Calculated properties

Ga2Se2Te in R-3m, sheet, 1 layer / optB88-vdW / work function: 5.48 eV
tungsten diselenide, neutral Se vacancy defect in a sheet, 36-atom supercell, Se-rich conditions / PET-OMat-S (machine-learned potential) / formation enthalpy: 2.91 eV
ZnCdIn4Se8 in C2 / PET-MAD-S 1.6+D3(BJ) (machine-learned potential) / shear modulus (VRH average): 18.05 GPa / E_VRH: 46.05 GPa / highest phonon frequency at q = 0 for the cell used in the calculation: 226.7 cm^-1 / mixing energy relative to CdIn2Se4 and ZnIn2Se4 in the Aem2 structure: 1.321 meV per atom
triclinic InB2Al3N6 in #1 / LDA (remark: doubtful: the cells may differ in a second way, such as a distortion that only some of them made, so their differences needn't come from the stated change) / computed energy band gap: 2.70 eV